formula & space group & case & method & remark & result & expt. \\
\hline
ordered Cs₀.₅Na₀.₅LiTe & No. 99 & - & GGA-PBEsol & - & mean long-wavelength refractive index 2.170 & - \\
ordered KTa₀.₅Nb₀.₅O₃ & No. 44 & biaxially strained by -2% in the (010) plane & N12 & - & mean long-wavelength refractive index 2.402 & KTa0.5Nb0.5O3 (alloy): refractive index = 2.275 (film, at 488 nm) \\
ordered Sc₀.₅In₀.₅N & No. 166 & - & GGA-PBEsol & - & mean long-wavelength refractive index 3.015; Δn (ne − no) -0.087 & - \\
AlSnRbF₆ & No. 1 & - & r²SCAN & - & mean long-wavelength refractive index 1.540 & - \\
ordered Cd₀.₅Zn₀.₅Al₂O₄ & No. 160 & - & GGA-PBEsol & - & mean long-wavelength refractive index 1.927; Δn (ne − no) 0.045 & - \\
Nb₂S₅ & No. 43 & - & r²SCAN & - & mean long-wavelength refractive index 2.222 & - \\
ordered CsSr₀.₅Ca₀.₅H₃ & No. 225 & - & GGA-PBEsol & - & mean long-wavelength refractive index 1.886; Δn (ne − no) 0.000 & - \\
Hf₂PbSrO₆ & No. 44 & - & GGA-PBEsol & - & mean long-wavelength refractive index 2.322 & - \\
WRbCs₂O₃F₃ & No. 146 & - & GGA-PBEsol & - & mean long-wavelength refractive index 1.652; Δn (ne − no) -0.061 & - \\
Ag₃KSe₂ & No. 164 & - & GGA-PBEsol & - & mean long-wavelength refractive index 2.458 & - \\
SnGe3Si2N8 & R3m & - & GGA-PBEsol & - & mean long-wavelength refractive index 2.581; Δn (ne − no) -0.021 & - \\
ordered NaIn₀.₅Ga₀.₅H₂ & No. 38 & - & SOGGA11 & doubtful & mean long-wavelength refractive index 2.801 & - \\
RbMgAgTe2 & I-4m2 & - & GGA-PBEsol & - & mean long-wavelength refractive index 2.521 & - \\
Al₂GaN₂P & No. 4 & - & GGA-PBEsol & - & mean long-wavelength refractive index 2.675 & - \\
Sr₃BSbO₃ & No. 194 & - & GGA-PBEsol & - & mean long-wavelength refractive index 2.300; Δn (ne − no) -0.081 & - \\
ordered Ga₀.₆₂₅Al₀.₃₇₅P & No. 160 & - & GGA-PBEsol & - & mean long-wavelength refractive index 3.117 & - \\